First-principles data

formula	case	functional	core-level Cu 2p3/2 binding energy (from the Fermi level, calibrated to one measured line) [eV]	core-level Cu 2p3/2 binding-energy shift (relative to the substrate's own line) [eV]	initial-state part of the Cu 2p3/2 shift (relative to the substrate's own line) [eV]	final-state (screening) part of the Cu 2p3/2 shift (relative to the substrate's own line) [eV]
uncovered (100) face of copper	surface Cu atom (bonded to 8 Cu; level with the surface's top heavy atom; one of 16 alike)	r2SCAN ΔSCF on r2SCAN+rVV10 geometries	932.43	-0.37	-0.64	0.27